Computed values

With r2SCAN on HSE06 geometries, we obtain for La on Hf's site next to Ta on Hf's site in HfO2 (space group Pca21) (charge -3, spin 1/2, about C1 symmetry, nucleus: La with 8 O at 2.23 to 2.57 Å, part of the defect, 3.59 Å from the atom with the most spin) (remark: the electron may be partly the host's own) a Voronoi spin population of the atom of 0.002 electrons.